Calculations on a Zn atom (bonded to 4 O; 2.43 Å from the defect) at interstitial H (charge +1; as a hydroxyl; nearest metals Zn at 2.4 Å, In at 2.6 Å, In at 2.9 Å, In at 3.1 Å and Ga at 3.2 Å) in low-density amorphous InGaZnO$_{4}$ (5.24 g/cm³) with HSE06 on r2SCAN geometries (remark: such values missed their lab check; a learned potential made the glass) yield a C_Q(⁶⁷Zn) of -22.0 MHz.
Calculations on a Zn atom (bonded to 4 O; 2.39 Å from the defect) at an O vacancy holding one H (charge +1; as H on metal; the missing O was bonded to 3 Ga; nearest metals Ga at 1.9 Å, Ga at 2.3 Å, Ga at 2.3 Å, Zn at 2.5 Å and Ga at 3.4 Å) in non-crystalline In–Ga–Zn oxide with [In]:[Ga]:[Zn] = 1:2:1 with LAK on r2SCAN geometries (remark: such values missed their lab check; a learned potential made the glass) yield a C_Q(⁶⁷Zn) of 38.5 MHz.